First-principles data

| compound | space group | method | result | measured |
|---|---|---|---|---|
| tetragonal Sr$_{4}$As$_{2}$O | I4/mmm, tetragonal | G0W0 from r2SCAN | onset of fast impact ionization (II) by conduction electrons in one-shot GW 5.69 eV; computed G0W0 band gap used for the impact ionization rates 2.39 eV; onset of fast hole impact ionization (II) in one-shot GW 9.0 eV; G0W0 quasiparticle lifetime of electrons 15 eV above the conduction band minimum 0.42 fs | - |
| orthorhombic HfSnO$_{4}$ | Cmmm, orthorhombic | G0W0 from r2SCAN | onset of fast impact ionization (II) by conduction electrons in one-shot GW 11.0 eV; onset of fast hole impact ionization (II) in one-shot GW 16.1 eV; G0W0 quasiparticle lifetime of electrons 15 eV above the conduction band minimum 2.01 fs; computed G0W0 band gap used for the impact ionization rates 4.69 eV | - |
| tetragonal Mg$_{3}$Hg$_{2}$Se$_{5}$ | I$\bar{4}$m2, tetragonal | G0W0 from r2SCAN | onset of fast impact ionization (II) by conduction electrons in one-shot GW 7.11 eV; computed G0W0 band gap used for the impact ionization rates 1.71 eV; onset of fast hole impact ionization (II) in one-shot GW 4.0 eV; G0W0 quasiparticle lifetime of electrons 15 eV above the conduction band minimum 0.65 fs | - |
| trigonal potassium hexafluorotitanate (K$_{2}$TiF$_{6}$) | P$\bar{3}$m1, trigonal | G0W0 from r2SCAN | onset of fast impact ionization (II) by conduction electrons in one-shot GW 12.52 eV; computed G0W0 band gap used for the impact ionization rates 9.39 eV; G0W0 quasiparticle lifetime of electrons 15 eV above the conduction band minimum 7.43 fs | - |
| orthorhombic germanium selenide (GeSe) | Cmcm, orthorhombic | G0W0 from r2SCAN | onset of fast impact ionization (II) by conduction electrons in one-shot GW 3.7 eV; computed G0W0 band gap used for the impact ionization rates 0.81 eV; onset of fast hole impact ionization (II) in one-shot GW 3.8 eV; G0W0 quasiparticle lifetime of electrons 15 eV above the conduction band minimum 0.44 fs | GeSe (Pnma): band gap 1.08 eV (indirect) |
| zinc-blende cadmium telluride | - | G0W0 from r2SCAN | onset of fast impact ionization (II) by conduction electrons in one-shot GW 6.49 eV; computed G0W0 band gap used for the impact ionization rates 1.73 eV; onset of fast hole impact ionization (II) in one-shot GW 7.7 eV; G0W0 quasiparticle lifetime of electrons 15 eV above the conduction band minimum 0.57 fs | band gap 1.5 eV (bulk) |
| tetragonal Sr$_{4}$Bi$_{2}$O | I4mm, tetragonal | G0W0 from r2SCAN | onset of fast impact ionization (II) by conduction electrons in one-shot GW 4.97 eV; computed G0W0 band gap used for the impact ionization rates 1.92 eV; onset of fast hole impact ionization (II) in one-shot GW 9.7 eV; G0W0 quasiparticle lifetime of electrons 15 eV above the conduction band minimum 0.40 fs | - |
| rhombohedral MgIn$_{2}$Se$_{2}$S$_{2}$ | R$\bar{3}$m, rhombohedral | G0W0 from r2SCAN | onset of fast impact ionization (II) by conduction electrons in one-shot GW 7.66 eV; computed G0W0 band gap used for the impact ionization rates 2.57 eV; G0W0 quasiparticle lifetime of electrons 15 eV above the conduction band minimum 0.69 fs | - |